Simulation summary

one-shot HSE06 on r²SCAN+rVV10 orbitals and geometries predicts that a free-standing (010) slab of antipolar orthorhombic (Pbca) ZrO2 with 6 cation layers (indexing cell: 10.1 × 5.3 × 5.1 Å, adsorbates: none) (remark: not checked against measurements) has an E_surf (mean of both faces) of 1.5 J/m², an E_rel (reference: bulk monoclinic P21/c) of 465.9 meV per cation and an energy of the parent bulk crystal relative to the bulk monoclinic (P21/c) phase of 54.5 meV per cation.
PBEsol on r²SCAN+rVV10 geometries gives a free-standing (110) film of 4 cation layers cut from rutile (P42/mnm) TiO2 (at +2% biaxial strain, bare) (remark: not checked against measurements) an E_surf (mean of both faces, relative to the equally strained crystal) of 0.5 J/m² and a vacuum-level difference ΔE_vac between the two sides (absolute value) of 0.00 eV.
PBEsol on r²SCAN+rVV10 geometries gives an isolated slab with 6 metal-atom layers built from bulk P21/c Hf0.5Zr0.5O2 in the (010) orientation (alternate-plane Hf/Zr ordering, N-for-O substitution at 1 × (2 for 3) per 27 Å² of each face) (remark: not checked against measurements) an E_surf (mean of both faces, relative to the crystal and free NH3 and H2O at 0 K) of 4.7 J/m², a ΔE vs. bulk m-phase (P21/c) and free NH3 and H2O at 0 K of 1286.7 meV per cation, a reaction energy per 3 O replaced by 2 N in the bare film, consuming NH3 and releasing H2O (negative if favorable) of 5.406 eV and a vacuum-level difference ΔE_vac between the two sides (absolute value) of 1.91 eV.
r²SCAN+rVV10//rev-vdW-DF2 predicts that the (10-10) surface plane of hexagonal Pd2Si (No. 189) (outer planes as cut: Si/Pd/Pd/Si at depths of 0.0/0.3/1.5/1.9 Å) (remark: not checked against measurements) has an E_surf (at mid-range chemical potentials) of 2.4 J/m².
r²SCAN on r²SCAN+rVV10 geometries predicts that an isolated slab with 6 metal-atom layers built from bulk P21/c HfO2 in the (010) orientation (each surface carrying 3 added H2O per 26 Å²) (remark: the same calculation in r2SCAN+rVV10 missed its lab check) has an E_surf (mean of both faces, relative to the crystal and free H2O at 0 K) of -0.6 J/m² and a mean H2O uptake energy per molecule, relative to the adsorbate-free film (negative if downhill) of -1.184 eV.
LDA on r²SCAN+rVV10 geometries gives the 10-cation-layer free-standing (0001) slab of hexagonal wurtzite AlN (P63mc) (2×2 cell, with 1 × (N³⁻ added on the positive face and N³⁻ taken off on the negative face) per 33 Å² cell) (remark: not checked against measurements; unsure, as the film's gap is nearly or fully closed in r2SCAN+rVV10) an E_surf (mean of both faces) of 3.4 J/m², a formation energy E_f with respect to bulk wurtzite (P63mc) of 349.3 meV per cation, a reaction energy ΔEr for placing charges on the bare slab's two surfaces (per pair, exothermic if negative) of -2.039 eV and a vacuum level step across the film (positive-polarization side minus negative-polarization side) of -0.26 eV.
r²SCAN+rVV10//rev-vdW-DF2 predicts that the (10-11) surface of WAl5 (P6322) (outer planes as cut: W/Al/Al/Al at depths of 0.0/0.3/0.6/1.0 Å) (remark: not checked against measurements) has an E_surf (at mid-range chemical potentials) of 2.6 J/m².
PBEsol on r²SCAN+rVV10 geometries predicts that a freestanding 6-cation-layer (100) slab cleaved from bulk C2/m β-Ga2O3 (indices based on a 12.2 × 3.0 × 5.8 Å unit cell, 2×1 supercell, coverage of 2 NH3 per 35 Å² on each side) (remark: not checked against measurements) has an E_surf (mean of both faces, relative to the crystal and free NH3 at 0 K) of 0.0 J/m², an energy relative to the bulk β (C2/m) phase and free NH3 at 0 K of 7.9 meV per cation and a mean NH3 uptake energy per molecule, relative to the adsorbate-free film (negative if downhill) of -0.603 eV.